crystal & symmetry & theory & modulus of rigidity [GPa] & elastic modulus (E) [GPa] \\
\hline
TmY7Ac8O24 & P-1 & r2SCAN meta-GGA & 67 & 174 \\
rhombohedral YCuO2 & R-3m & r²SCAN+U & 36 & 98 \\